First-principles data

Within DFT-HSE06, interstitial H in amorphous In2O3 (in cells of 150 atoms) (per-site values, averaged) (remark: a learned potential made the glass; not checked against measurements) is found to have a lowest single-hop barrier (charge +1, the proton moves to another O) of 0.78 eV. Within r²SCAN+rVV10//rev-vdW-DF2, the reaction Ni(tmeda)Cl* + AlH(CH3)2Cl* → Ni(tmeda)(CH3)Cl* + AlH(CH3)Cl* on Al-terminated NiAl(100) (tmeda: tetramethylethylenediamine) (remark: the same calculation in rev-vdW-DF2 missed its lab check; a bond is so stretched that an adsorbate may be little more than its pieces; only an estimate, as no saddle converged) is found to have an activation barrier from the separately adsorbed reactants of 0.83 eV. Within DFT-r2SCAN, an isolated Ni atom dissolved in a-SiO2 (OH:Si = 1:6) (charge state -1, averaged over the lowest-energy site in each cell) (remark: the glass is a bond-switching model) is found to have a Bader charge of Ni of 0.54 e and a net spin moment of 1 μB. monoclinic (P21/c) HfO2 with Nd on 6.25% of the cation sites and compensating vacancies on 1.56% of the O sites (clamped to the polar phase's (001) plane at 0% biaxial strain, in its own lowest orientation, one quasi-random Hf30Nd2O63 cell) was studied in DFT (LDA) (remark: not checked against measurements), where its energy relative to the polar Pca21 film equals -21.6 meV per formula unit. Within HISS, Ti at the Ge position in alpha-quartz GeO2 (spin state with total moment 1 μB for defect charge +1 and 0 μB for defect charge 0) (remark: the same atoms are lower as another defect; the carrier changes its orbital on the way; from an extrapolated curve; such barriers missed their lab check, and real ones can be far lower) is found to have a classical capture barrier from the configuration-coordinate curves (hole capture at charge 0) of 0.06 eV. Within r²SCAN+rVV10, the reaction SnH4(g) + H* → SnH3* + H2(g) (exchange with a surface group; the two bonds swap partners) at a surface Sn atom next to Ge on H/Ge(001)-(2×1) (2.56 nm² supercell) is found to have a zero-point correction to the activation barrier (from the adsorbed state) of 0.01 eV, a zero-point correction to the transition-state energy (relative to the separated reactants) of 0.04 eV, a zero-point correction to the adsorption energy before reaction of 0.03 eV and a zero-point correction to the reaction energy (from the separated reactants to the separated products) of -0.05 eV. Within rev-vdW-DF2//r²SCAN+rVV10, the reaction N2H4 → NH2* + NH2* (dissociative adsorption) on unpassivated Pt(111) surface (1.07 nm² supercell) (remark: not checked against measurements; its electronic state is in doubt) is found to have an adsorption energy before reaction (negative if bound) of -1.50 eV and a reaction energy (from the separated reactants to the product, at the best site found) of -1.79 eV. Within TASK on r²SCAN geometries, Sn-substituted GaN (P63mc, N-site dopant fraction 6.25%, dopant concentration 2.7×10²¹ cm⁻³) (periodic neutral impurities, r2SCAN lattice of the undoped host, spin-orbit coupling neglected) (remark: not checked against measurements) is found to have a band velocity relative to the undoped band's (corrected for the array's band folding, valence band, at the level that one hole per dopant would reach) of 0.94, a spectral weight kept by the unfolded band (valence band, at the level that one hole per dopant would reach) of 53 %, a share of the band on Sn (valence band, at the level that one hole per dopant would reach) of 0.3 % and a share of the band on the replaced atom before doping (valence band, at the level that one hole per dopant would reach) of 4.8 %. Within DD-RSH-CAM, vanadium at the Al position in MgAl2O4 spinel (remark: less sure for a partly filled d or f shell; the host's gap may be too wide; this method missed its lab check) is found to have a transition level above valence band (+2/+1) of 1.44 eV, a transition level below conduction band (+2/+1) of 7.79 eV, a transition level above valence band (+1/0) of 3.45 eV, a transition level below conduction band (+1/0) of 5.78 eV, a transition level above valence band (0/-1) of 6.39 eV and a transition level below conduction band (0/-1) of 2.85 eV. Within ωB97M-V//ωB97X-D3(BJ), the gas-phase proton-transfer reaction MoO2Br2 + CH3CH2OH → MoO2(CH3CH2O)Br + HBr (remark: this method missed its lab check on activation energies) is found to have an activation enthalpy at 298 K (from separated reactants, singlet path) of 26.2 kJ/mol. Within r²SCAN+rVV10, polar orthorhombic (Pca21) Hf0.5Zr0.5O2 with Sc on 12.5% of the cation sites and compensating vacancies on 3.12% of the O sites ((111)-oriented film at 0% epitaxial strain, biaxial, one Hf14Zr14Sc4O62 special quasirandom structure, uniform switching through the t-phase) (remark: this method missed its lab check; real films switch at far lower fields) is found to have an intrinsic coercive field from the path's steepest slope (forward) of 6.0 MV/cm and an intrinsic coercive field from the path's steepest slope (backward) of 6.2 MV/cm. gaseous AlCl3(py) (name: trichloro(pyridine)aluminium) was studied in binary-encounter-Bethe (BEB) theory on G0W0 levels//ωB97X-D3(BJ) (remark: not checked against measurements), where its total electron-impact ionization cross section at 12 eV equals 0.583 Å², its total electron-impact ionization cross section at 15 eV equals 3.80 Å², its total electron-impact ionization cross section at 20 eV equals 9.59 Å², its total electron-impact ionization cross section at 30 eV equals 17.8 Å², its total electron-impact ionization cross section at 50 eV equals 24.3 Å² and its total electron-impact ionization cross section at 70 eV equals 25.5 Å².